DFT results

harmonic transition-state theory on optB88-vdW//rev-vdW-DF2 gives CH₃CH(CH₃)CH₃* formation via Ti(CH₃CH(CH₂)CH₃)Cl₃* + H* → TiCl₃* + CH₃CH(CH₃)CH₃* on the Al₃Ti(110) surface terminated by aluminum (remark: the same calculation in rev-vdW-DF2 missed its lab check on barriers) a log10 of the forward rate constant in s⁻¹ (200 °C, per site at unit coverages) of 5.0, a log10 of the forward rate constant in s⁻¹ (300 °C, per site at unit coverages) of 6.5, a log10 of the forward rate constant in s⁻¹ (400 °C, per site at unit coverages) of 7.6 and a log10 of the backward rate constant in s⁻¹ (300 °C, per site at unit coverages) of 2.5.
harmonic transition-state theory on rev-vdW-DF2 predicts that decomposition of adsorbed Mo(CH₂CHCH₂)(CO) to adsorbed Mo(CO) and adsorbed CH₂CHCH₂ on the Mo(111) surface (remark: this method missed its lab check on barriers; the saddle has no imaginary mode on a rigid slab; DFT didn't follow the whole path) has a log10 of the forward rate constant in s⁻¹ (200 °C) of 6.5, a log10 of the forward rate constant in s⁻¹ (300 °C) of 7.7, a log10 of the forward rate constant in s⁻¹ (400 °C) of 8.5 and a log10 of the backward rate constant in s⁻¹ (300 °C, per site at unit coverages) of 10.5.
harmonic transition-state theory on RPBE//rev-vdW-DF2 predicts that decomposition of adsorbed CCHC(CHC)CHC to adsorbed CCHCCHC and adsorbed CHC on the Co(0001) surface has a log10 of the forward rate constant in s⁻¹ (200 °C) of 1.7, a log10 of the forward rate constant in s⁻¹ (300 °C) of 3.7, a log10 of the forward rate constant in s⁻¹ (400 °C) of 5.2 and a log10 of the backward rate constant in s⁻¹ (300 °C, per site at unit coverages) of 4.1.
harmonic transition-state theory on RPBE//rev-vdW-DF2 predicts that the reaction CO* → C* + O* on Si-terminated NiSi2(111) has a log10 of the forward rate constant in s⁻¹ (200 °C) of -6.3, a log10 of the forward rate constant in s⁻¹ (300 °C) of -3.1, a log10 of the forward rate constant in s⁻¹ (400 °C) of -0.9, a log10 of the backward rate constant in s⁻¹ (300 °C, per site at unit coverages) of 3.6 and a log10 of the reaction probability per collision from the gas (300 °C) of -19.2.
harmonic transition-state theory on r2SCAN+rVV10//rev-vdW-DF2 predicts that the reaction SiClI* → SiI* + Cl* on Si-terminated TiSi(210) (axes b < c < a) (remark: the same calculation in rev-vdW-DF2 missed its lab check on barriers) has a log10 of the forward rate constant in s⁻¹ (200 °C) of 10.1, a log10 of the forward rate constant in s⁻¹ (300 °C) of 10.6, a log10 of the forward rate constant in s⁻¹ (400 °C) of 10.9 and a log10 of the backward rate constant in s⁻¹ (300 °C, per site at unit coverages) of 10.7.
harmonic transition-state theory on rev-vdW-DF2 gives the surface reaction CH₂C(CH)O(ads) + O(ads) → CH₂C(C)O(ads) + OH(ads) on Pt(111) (remark: this method missed its lab check on barriers) a log10 of the forward rate constant in s⁻¹ (200 °C, per site at unit coverages) of -0.5, a log10 of the forward rate constant in s⁻¹ (300 °C, per site at unit coverages) of 1.9, a log10 of the forward rate constant in s⁻¹ (400 °C, per site at unit coverages) of 3.6 and a log10 of the backward rate constant in s⁻¹ (300 °C, per site at unit coverages) of 1.3.
harmonic transition-state theory on rev-vdW-DF2 gives CH₃C(ads) → CH₂C(ads) + H(ads) on Si-terminated CoSi₂(111) (remark: this method missed its lab check on barriers) a log10 of the forward rate constant in s⁻¹ (200 °C) of 4.2, a log10 of the forward rate constant in s⁻¹ (300 °C) of 5.7, a log10 of the forward rate constant in s⁻¹ (400 °C) of 6.7 and a log10 of the backward rate constant in s⁻¹ (300 °C, per site at unit coverages) of 5.2.
harmonic transition-state theory on RPBE//rev-vdW-DF2 predicts that NH₂N* → NHN* + H* on Ru(101̄5) has a log10 of the forward rate constant in s⁻¹ (200 °C) of 6.8, a log10 of the forward rate constant in s⁻¹ (300 °C) of 7.9, a log10 of the forward rate constant in s⁻¹ (400 °C) of 8.7 and a log10 of the backward rate constant in s⁻¹ (300 °C, per site at unit coverages) of -0.4.
harmonic transition-state theory on r2SCAN+rVV10//rev-vdW-DF2 predicts that decomposition of adsorbed HCOOH to adsorbed HCO and adsorbed OH on the W(110) surface (remark: the same calculation in rev-vdW-DF2 missed its lab check on barriers) has a log10 of the forward rate constant in s⁻¹ (200 °C) of 10.8, a log10 of the forward rate constant in s⁻¹ (300 °C) of 11.3, a log10 of the forward rate constant in s⁻¹ (400 °C) of 11.6, a log10 of the backward rate constant in s⁻¹ (300 °C, per site at unit coverages) of -4.2 and a log10 of the reaction probability per collision from the gas (300 °C) of 0.0.
harmonic transition-state theory on RPBE//rev-vdW-DF2 gives SiBr₂Cl₂(ads) → SiBrCl₂(ads) + Br(ads) on Si-terminated C54-phase TiSi₂(111) (remark: the reactant is unbound in this method, so this means little) a log10 of the forward rate constant in s⁻¹ (200 °C) of 5.7, a log10 of the forward rate constant in s⁻¹ (300 °C) of 6.9 and a log10 of the forward rate constant in s⁻¹ (400 °C) of 7.7.
harmonic transition-state theory on r2SCAN+rVV10//rev-vdW-DF2 gives the reaction Sc(N(CH3)2)2* + H* → Sc(N(CH3)2)* + HN(CH3)2* on Al/Sc-terminated Al3Sc(111) (remark: the same calculation in rev-vdW-DF2 missed its lab check on barriers; the saddle is only one stage's, and another may be higher; DFT didn't follow the whole path) a log10 of the forward rate constant in s⁻¹ (200 °C, per site at unit coverages) of -0.5, a log10 of the forward rate constant in s⁻¹ (300 °C, per site at unit coverages) of 2.2, a log10 of the forward rate constant in s⁻¹ (400 °C, per site at unit coverages) of 4.0 and a log10 of the backward rate constant in s⁻¹ (300 °C, per site at unit coverages) of 9.8.
harmonic transition-state theory on r2SCAN+rVV10//rev-vdW-DF2 gives the reaction Ir(MeCp)(cod)* + O* → Ir(cyclo[C(CH2)CHCHCHCH])(cod)* + OH* on Ir(211) (cod: 1,5-cyclooctadiene) (remark: the same calculation in rev-vdW-DF2 missed its lab check on barriers) a log10 of the forward rate constant in s⁻¹ (200 °C, per site at unit coverages) of -2.5, a log10 of the forward rate constant in s⁻¹ (300 °C, per site at unit coverages) of 0.1, a log10 of the forward rate constant in s⁻¹ (400 °C, per site at unit coverages) of 2.0 and a log10 of the backward rate constant in s⁻¹ (300 °C, per site at unit coverages) of -7.4.